{"compound": "acetylacetone (enol) adsorbed on bare NiSi(010), in the setting Pnma, whose b is the shortest axis", "system": "molecular adsorption, coverage 0.89 nm⁻²", "method": "rev-vdW-DF2", "remark": "may include a relaxation of the slab itself; the thin slab distorts; the surface is metastable, as it has a lower form", "shortest bond from adsorbate O to surface Si [Å]": 1.83}
{"compound": "atomic O on OH/NH-covered β-Si3N4(0001) (6.0 and 6.0 per square nanometre, respectively)", "system": "θ = 0.67 nm⁻²", "method": "r2SCAN+rVV10", "remark": "the surface is metastable, as it has a lower form; a bond of the surface opens", "shortest bond from adsorbate O to surface Si [Å]": 1.66, "shortest bond from adsorbate O to surface N [Å]": 1.44, "shortest hydrogen bond (O-H···O, from the surface's H to the acceptor) [Å]": 1.85}
{"compound": "EtCOOH adsorbed on dried amorphous SiO2, with strained, exposed Si and 1.4 free OH per nm²", "system": "molecular adsorption, coverage 0.69 nm⁻²", "method": "r2SCAN+rVV10", "remark": "one small patch, and a learned potential made the glass; the surface is metastable, as it has a lower form; at best metastable, as a reacted form is lower in r2SCAN+rVV10", "shortest bond from adsorbate O to surface Si [Å]": 1.76, "shortest hydrogen bond (O-H···O, from the adsorbate's H to the acceptor) [Å]": 1.34, "largest change in O-H bond length on adsorption [Å]": 0.124, "largest change in C-O bond length on adsorption [Å]": -0.091, "largest change in C-C bond length on adsorption [Å]": 0.022}
{"compound": "Si-terminated MoSi2(10-11) slab (hexagonal bulk structure) with SiI2OH adsorbed", "method": "rev-vdW-DF2", "shortest bond from adsorbate O to surface Si [Å]": 1.88, "shortest bond from adsorbate Si to surface Mo [Å]": 2.46, "shortest bond from adsorbate Si to surface Si [Å]": 2.77, "O-H bond length within the adsorbate [Å]": 0.98, "O-Si bond length within the adsorbate [Å]": 1.85, "longest Si-I bond length within the adsorbate [Å]": 2.61}
{"compound": "H2O adsorbed on a bare CoSi2(111) slab with a Si-Co-Si surface trilayer", "system": "molecular adsorption, coverage 0.91 nm⁻²", "method": "rev-vdW-DF2", "shortest bond from adsorbate O to surface Si [Å]": 2.08}